Simulation summary

chalcopyrite CuTlS2 [I-42d], neutral Tl-on-S antisite, 32-atom cell, from the pure elements
functional: HSE
remark: doubtful: it includes the strain energy of another functional's geometry
defect formation enthalpy ΔH_f: 1.25 eV

Ba₈RhPtAg₂ [#10], neutral Ba vacancy defect (next to 2 Ag and 1 Rh), 24-atom host supercell, chemical potentials taken from the elemental phases
functional: GGA-PBEsol
defect formation enthalpy ΔH_f: 1.71 eV

NiCuAl2 [Cm], neutral Ni-on-Al antisite (next to 9 Al and 3 Ni), 36-atom cell, from the pure elements
functional: r²SCAN
defect formation enthalpy ΔH_f: -0.31 eV

RhPdCu₆ [#123], neutral Pd vacancy defect, 32-atom host supercell, chemical potentials taken from the elemental phases
functional: GGA-PBEsol
defect formation enthalpy ΔH_f: 1.88 eV

NbMoPt₂Al₄ [#25], neutral Al vacancy defect (site 4 of 4), 32-atom host supercell, chemical potentials taken from the elemental phases
functional: r2SCAN+SOC
remark: doubtful: it includes the strain energy of another functional's geometry
defect formation enthalpy ΔH_f: 1.85 eV

CuSnSb₂ [#122], neutral Cu vacancy defect, 32-atom host supercell, chemical potentials taken from the elemental phases
functional: PET-OMAD-S (machine-learned potential)
defect formation enthalpy ΔH_f: 0.43 eV

ordered Mg₁.₅Zn₀.₅SnO₄ [#44], neutral Zn on the Mg site (4-fold site), 28-atom host supercell, chemical potentials taken from the elemental phases
functional: mBEEF
remark: doubtful: it includes the strain energy of another functional's geometry
defect formation enthalpy ΔH_f: 2.77 eV

MgCu8In3 [P3m1], neutral Cu vacancy (site 1 of 4), 36-atom cell, from the pure elements
functional: GGA-PBEsol
defect formation enthalpy ΔH_f: 0.96 eV

Sr₂PtPd₃ [#166], neutral Pt vacancy defect, 24-atom host supercell, chemical potentials taken from the elemental phases
functional: OFR2
remark: doubtful: it includes the strain energy of another functional's geometry
defect formation enthalpy ΔH_f: 2.37 eV

BaSnO₃ [#148], neutral Ba vacancy defect, 40-atom host supercell, chemical potentials taken from the elemental phases
functional: MS2
remark: doubtful: it includes the strain energy of another functional's geometry
defect formation enthalpy ΔH_f: 7.82 eV

Ba₂SrAu [#123], neutral Au vacancy defect, 32-atom host supercell, chemical potentials taken from the elemental phases
functional: optB88-vdW
remark: doubtful: it includes the strain energy of another functional's geometry
defect formation enthalpy ΔH_f: 1.81 eV

In3GaAl2Sb6 [P2], neutral Sb vacancy (next to 1 Al, 1 Ga and 2 In), 24-atom cell, from the pure elements
functional: r²SCAN
defect formation enthalpy ΔH_f: 2.71 eV

Zr₂Ti₃NbN₆ [#156], neutral Nb on the Zr site (site 2 of 2), 48-atom host supercell, chemical potentials taken from the elemental phases
functional: GGA-PBEsol
defect formation enthalpy ΔH_f: 1.25 eV

Cr₄SnSe₈ [#166], neutral Se vacancy defect (site 1 of 2), 26-atom host supercell, chemical potentials taken from the elemental phases
functional: MACE-MPA-0 (machine-learned potential)
defect formation enthalpy ΔH_f: 1.35 eV

BaMg9Al3 [P-1], neutral Mg interstitial, 26-atom cell, from the pure elements
functional: PET-OMAD-S (machine-learned potential)
defect formation enthalpy ΔH_f: 1.53 eV

Sr₃AuIn₃Ge₂ [#157], neutral Sr vacancy defect, 27-atom host supercell, chemical potentials taken from the elemental phases
functional: r²SCAN
remark: doubtful: it includes the strain energy of another functional's geometry
defect formation enthalpy ΔH_f: 2.97 eV

Zr3TiAs4 [P3m1], neutral As vacancy (site 2 of 4), 32-atom cell, from the pure elements
functional: optB86b-vdW
remark: doubtful: it includes the strain energy of another functional's geometry
defect formation enthalpy ΔH_f: 3.97 eV

PtZn₃ [#221], neutral Zn vacancy defect, 32-atom host supercell, Zn-rich regime
functional: rev-vdW-DF2
remark: doubtful: it includes the strain energy of another functional's geometry
defect formation enthalpy ΔH_f: 0.58 eV

ordered Mg₀.₅Zn₀.₅Pd [#139], neutral Mg on the Zn site, 32-atom host supercell, chemical potentials taken from the elemental phases
functional: r²SCAN
defect formation enthalpy ΔH_f: -0.16 eV

Ta₃Nb₂TiC₆ [#2], neutral C vacancy defect (next to 2 Nb, 3 Ta and 1 Ti), 24-atom host supercell, chemical potentials taken from the elemental phases
functional: GGA-PBEsol
defect formation enthalpy ΔH_f: 0.49 eV

AgGaAl₅ [#123], neutral native Al interstitial, 28-atom host supercell, chemical potentials taken from the elemental phases
functional: HSE
remark: doubtful: it includes the strain energy of another functional's geometry
defect formation enthalpy ΔH_f: -0.21 eV

TiNi₄Cu [#216], neutral Cu vacancy defect, 24-atom host supercell, chemical potentials taken from the elemental phases
functional: LAK
remark: doubtful: it includes the strain energy of another functional's geometry
defect formation enthalpy ΔH_f: 1.87 eV

Pb₄Sn₃Se₂Te₅ [#8], neutral Te vacancy defect (site 5 of 5), 42-atom host supercell, chemical potentials taken from the elemental phases
functional: optB88-vdW
remark: doubtful: it includes the strain energy of another functional's geometry
defect formation enthalpy ΔH_f: 1.94 eV

Ca₃TaNb₃N₈ [#166], neutral Ta on the Nb site, 30-atom host supercell, chemical potentials taken from the elemental phases
functional: HSE
remark: doubtful: it includes the strain energy of another functional's geometry
defect formation enthalpy ΔH_f: -0.40 eV

URhSn [#189], neutral Rh vacancy defect (next to 3 Sn and 6 U), 27-atom host supercell, chemical potentials taken from the elemental phases
functional: PBEsol+D3(BJ)-ATM
remark: doubtful: it includes the strain energy of another functional's geometry
defect formation enthalpy ΔH_f: 2.59 eV

AuCuSn₂ [#1], neutral native Cu interstitial, 24-atom host supercell, chemical potentials taken from the elemental phases
functional: r²SCAN
defect formation enthalpy ΔH_f: 0.28 eV

PtPd₁₄Bi [#38], neutral Pd vacancy defect (site 2 of 7), 32-atom host supercell, chemical potentials taken from the elemental phases
functional: HSE
remark: doubtful: it includes the strain energy of another functional's geometry
defect formation enthalpy ΔH_f: 1.14 eV

In₅N₃P₂ [#160], neutral N vacancy defect (site 1 of 3), 30-atom host supercell, chemical potentials taken from the elemental phases
functional: DFT-LDA
remark: doubtful: it includes the strain energy of another functional's geometry
defect formation enthalpy ΔH_f: 1.97 eV

TaMo3Se7Te [P3m1], neutral Mo vacancy (site 1 of 3), 36-atom cell, from the pure elements
functional: HSE
remark: doubtful: it includes the strain energy of another functional's geometry
defect formation enthalpy ΔH_f: 4.73 eV

ordered SrPd₂Ge₁.₅Si₀.₅ [#115], neutral Ge on the Pd site (site 2 of 3), 30-atom host supercell, chemical potentials taken from the elemental phases
functional: SOGGA
remark: doubtful: it includes the strain energy of another functional's geometry
defect formation enthalpy ΔH_f: 0.43 eV

InAl3AsSb3 [Amm2], neutral As-on-In antisite, 32-atom cell, from the pure elements
functional: DFT-LDA
remark: doubtful: it includes the strain energy of another functional's geometry
defect formation enthalpy ΔH_f: 1.48 eV

ordered Hf₀.₅Zr₀.₅C [#164], neutral Zr vacancy defect (site 1 of 2), 36-atom host supercell, chemical potentials taken from the elemental phases
functional: GGA-PBEsol
defect formation enthalpy ΔH_f: 9.75 eV